{"formula": "amorphous phase of Nb2O5", "case": "reaction Nb-O + HBr → Nb-Br + H-O of one molecule with one Nb-O bond, at one 1.91 Å bond picked as typical, with the attacked Nb bonded to 5 O, and the leaving O to 2 Nb at an angle of 151° to the bond", "xc": "r2SCAN+rVV10", "remark": "this method missed its lab check on reaction energies; a learned potential made the glass; other bonds change too; the search is unsure in glasses with a metal; the molecule splits at another bond first; the attacked bond doesn't fully break", "Gibbs energy of reaction ΔrG (25 °C, all partial pressures 1 bar) [eV]": 0.48, "Gibbs energy of reaction ΔrG (400 °C, all partial pressures 1 bar) [eV]": 1.05, "Gibbs energy of reaction ΔrG (900 °C, all partial pressures 1 bar) [eV]": 1.79}
{"formula": "amorphous Zn2SiO4", "case": "reaction Zn-O + HCl → Zn-Cl + H-O of one molecule with one Zn-O bond, at one 2 Å bond picked as typical, with the attacked Zn bonded to 5 O, and the leaving O to 4 Zn at angles of 87°, 119° and 126° to the bond", "xc": "r2SCAN+rVV10", "remark": "this method missed its lab check on reaction energies; a learned potential made the glass; other bonds change too; the search is unsure in glasses with a metal; the molecule falls apart with no barrier; includes a lasting rearrangement of the glass", "Gibbs energy of reaction ΔrG (25 °C, all partial pressures 1 bar) [eV]": 0.95, "Gibbs energy of reaction ΔrG (400 °C, all partial pressures 1 bar) [eV]": 1.57, "Gibbs energy of reaction ΔrG (900 °C, all partial pressures 1 bar) [eV]": 2.37}